{"compound": "Ge_2O≡Ge• dangling bond with added NH2, near the Al2O3/Ge(001) interface", "system": "distance from interface 1 0.8 Å, within Ge, upper (001) face adjoining Al2O3", "method": "HISS", "remark": "one site in one model; shallow levels aren't counted; a lower structure may be missing; the passivant also bonds to other atoms", "stable defect charge state q from VBM to CBM of Ge [e]": 0.00}
{"compound": "Ge dangling bond (backed by three Ge) with added NH2 near the GeO2/Ge(001) interface", "system": "d_int = 0.8 Å (in Ge, from interface #1)", "method": "HSE06", "remark": "one site in one model; shallow levels aren't counted; a lower structure may be missing", "stable defect charge state q from VBM to CBM of Ge [e]": 0.00}